According to DFT (PBEsol), a neutral Sn-on-Co antisite in La3Co4Sn13 [Pm-3n] (40-atom cell) has a mean radial displacement of the defect's first coordination shell (positive outward) of 0.267 Å and a greatest distance moved by any host atom of 0.278 Å. At the optB86b-vdW level, the (110) surface of Pt2Mo-type VNi2 [Immm] (10.2 Å film) shows a DOS within ~0.2 eV of EF of 0.921 states/eV per atom.